First-principles data

Task: estimate the optB88-vdW//rev-vdW-DF2 result for the reaction Ru(cymene)(tmm)* → Ru(cymene)* + tmm* on Ru(0001) precovered with 7.5 CO per nm² (1.59 nm² cell, cymene: p-cymene, tmm: trimethylenemethane) (remark: the same calculation in rev-vdW-DF2 missed its lab check on clean surfaces' barriers; the path may rise further; any barrier to entering the layer is left out; only an estimate, as no saddle converged).
Answer: energy of the transition state relative to the gas-phase reactant -0.64 eV

Q: What does RPBE//rev-vdW-DF2 give for BH₃(ads) → BH₂(ads) + H(ads) on Mo(321) at a F precoverage of 10.8 nm⁻² (A = 1.11 nm²) (remark: any barrier to entering the layer is left out)?
A: The energy of the transition state relative to the gas-phase reactant is -0.74 eV.